Crystal	System	Method	Remark	Thermodynamic charge-state transition energy (+2/+1) measured from the valence band top of amorphous Si3N4 [eV]	E_CBM(a-Si3N4) − ε(+2/+1) [eV]	Thermodynamic charge-state transition energy (+2/+1) measured from the valence band top of amorphous SiO2 [eV]	E_CBM(a-SiO2) − ε(+2/+1) [eV]	Thermodynamic charge-state transition energy (+1/-1) measured from the valence band top of amorphous Si3N4 [eV]	E_CBM(a-Si3N4) − ε(+1/-1) [eV]
O vacancy in the near-interface region of a SiO2/Si3N4 heterostructure	4.1 Å into the amorphous SiO2 from interface 2, at a site bonded to 2 Si	HSE06 hybrid DFT	one site in one model; not converged with the cell's size; this method missed its lab check	1.44	3.01	3.79	3.68	1.93	2.52